crystal & system & theory & remark & result \\
\hline
hexagonal Co(101̄0) on top of orthorhombic PtSi(101) & - & r2SCAN+rVV10 & - & work of separation 3.86 J/m²; shortest distance across 2.20 Å; contact potential -0.30 eV \\
(101)-oriented NiGe contact on (111)-oriented germanium, with boron substituted for germanium at the interface & impurity sheet density 1.79×10¹⁴ cm⁻² & hybrid DFT (HSE06) & the Fermi level reaches a band edge; a coarse k-mesh; an idealized interface; the same calculation in r2SCAN failed its lab check & shift of the electron barrier (doped less clean) 0.28 eV \\